DFT results

When Mn2OSe (I-42d) (on the lattice of Cd2OSe) is calculated with r2SCAN (remark: doubtful: the gap is so narrow that the bands may be crossed or inverted), the computed band gap is 0.12 eV.

When MoHf2C3 (C2/m) is calculated with PBEsol+DMFT, the largest lasting moment of a d shell in the paramagnet is 0.093 μB, the largest instantaneous moment of a d shell is 1.740 μB and the mass enhancement of the quasiparticles is 1.065.